Simulation summary

Sc6AlN7 [C2/m], neutral N vacancy (site 3 of 4), 42-atom cell, from the pure elements
functional: GGA-PBEsol
formation energy: 3.60 eV

Ba₃InSe₄Cl [I4/mcm], neutral In monovacancy, 36-atom cell, from the pure elements
functional: GGA-PBEsol
formation energy: 3.38 eV

ordered In₀.₃₇₅Al₀.₆₂₅N [Cm], neutral N monovacancy (site 1 of 8), 48-atom cell, from the pure elements
functional: r²SCAN
formation energy: 3.30 eV

Au₁₂In₃Bi [Amm2], neutral Au monovacancy (site 4 of 7), 32-atom cell, from the pure elements
functional: SCAN+rVV10
remark: doubtful: it includes the strain energy of another functional's geometry
formation energy: 0.30 eV

MgIn2SnO6 [R3], neutral Sn vacancy, 40-atom cell, from the pure elements
functional: PET-OMat-S (machine-learned potential)
formation energy: 10.42 eV

ZnNbF₆ [R-3], neutral Nb monovacancy, 32-atom cell, from the pure elements
functional: SevenNet-0 (machine-learned potential)
formation energy: 7.14 eV

Na3NbSe4 [I-43m], neutral Se vacancy, 32-atom cell, from the pure elements
functional: r²SCAN
remark: doubtful: the run may have ended in a false, metastable or unconverged electronic or spin state
formation energy: 3.65 eV

CaNb₃O₈ [Cm], neutral Nb monovacancy (site 2 of 3), 36-atom cell, from the pure elements
functional: r²SCAN
formation energy: 8.43 eV

Mg₂Cd₄ZnSe₇ [R3m], neutral Se monovacancy (site 4 of 7), 42-atom cell, from the pure elements
functional: GGA-PBEsol
formation energy: 2.82 eV

GaAl5As3Sb3 [Pm], neutral Sb-on-Ga antisite, 48-atom cell, from the pure elements
functional: GGA-PBEsol
formation energy: 1.76 eV

Cs₃H₂Br [P-3m1], neutral H monovacancy, 24-atom cell, from the pure elements
functional: r²SCAN
formation energy: 0.82 eV

ordered In₀.₅Ga₀.₅P [P-4m2], neutral P monovacancy (site 4 of 4), 32-atom cell, from the pure elements
functional: SevenNet-l3i5 (machine-learned potential)
remark: doubtful: the cell, or its vacuum, may be too small for this result
formation energy: 2.62 eV

Ba2CdH6 [I4/mmm], neutral H vacancy (12-fold site), 45-atom cell, from the pure elements
functional: SevenNet-0 (machine-learned potential)
formation energy: -0.16 eV

Ni₄AuIn [F-43m], neutral Ni monovacancy, 24-atom cell, from the pure elements
functional: optB88-vdW
remark: doubtful: it includes the strain energy of another functional's geometry
formation energy: 0.56 eV

YNi₆Ge₆ [P-31m], neutral Ge monovacancy (site 1 of 3), 39-atom cell, from the pure elements
functional: MACE-MPA-0 (machine-learned potential)
formation energy: 1.17 eV

TaVMn₂Ir₂Al₂ [P-4m2], neutral Ir on the vanadium site, 32-atom cell, from the pure elements
functional: r²SCAN
formation energy: 1.93 eV

InGa6P5As2 [R3m], neutral Ga vacancy (site 1 of 6), 42-atom cell, from the pure elements
functional: PBEsol+D3
remark: doubtful: it includes the strain energy of another functional's geometry
formation energy: 4.37 eV

ZrSn₄S₂Se₈ [P3m1], neutral Se on the Sn site (site 1 of 4), 45-atom cell, from the pure elements
functional: LAK
remark: doubtful: it includes the strain energy of another functional's geometry
formation energy: 2.32 eV

BeCdZnTe3 [P3m1], neutral Te-on-Cd antisite, 24-atom cell, from the pure elements
functional: PET-OMAD-S (machine-learned potential)
formation energy: 2.14 eV

NaO₂Br [P2₁/c], neutral Br monovacancy, 32-atom cell, from the pure elements
functional: HSE06
remark: doubtful: it includes the strain energy of another functional's geometry
formation energy: 1.29 eV

HfZrIr₄Zn₂ [P4/mmm], neutral Zr monovacancy, 32-atom cell, from the pure elements
functional: r²SCAN+SOC
formation energy: 5.21 eV

Hf3Ge [P1], neutral Hf vacancy (next to 3 Ge and 10 Hf), 32-atom cell, Hf-rich
functional: LDA
remark: doubtful: it includes the strain energy of another functional's geometry
formation energy: 3.39 eV

K2H2MnOF5 [P21/m], neutral F vacancy (next to 1 H and 1 Mn), 44-atom cell, from the pure elements
functional: GGA-PBEsol
remark: not the ground state
formation energy: 4.03 eV

MgTiPd [P4/nmm], neutral Pd on the Ti site, 54-atom cell, from the pure elements
functional: r²SCAN
remark: doubtful
formation energy: 0.52 eV